Simulation summary

formula; space group; case; functional; remark; highest Γ-point phonon frequency [cm^-1]
monoclinic VCdI4; #12; -; rVV10; without LO-TO splitting; 194
trigonal RbNaCdF6; #149; [11-20], [0001] shear strain component = +1.5%; CHGNet 0.3.0 (machine-learned potential); without LO-TO splitting; 312
tetragonal ordered PbSe0.5Te0.5; #129; (001) plane strained biaxially by +0.8%; PBEsol; without LO-TO splitting; 123
tetragonal ScZnAsO; #129; -; PET-MAD-S 1.6 (machine-learned potential); without LO-TO splitting; 531
rhombohedral ordered Ga0.4Al0.6P; #160; at p = 4 GPa; r2SCAN; without LO-TO splitting; 493
monoclinic CaN2Cl2; #12; (001) plane strained biaxially by +2.4%; HSE06+D3; without LO-TO splitting; 2554
cubic BaFeO3; -; -; HISS; without LO-TO splitting; 463
orthorhombic BaAgZnAl2; #44; -; PBEsol; without LO-TO splitting; 300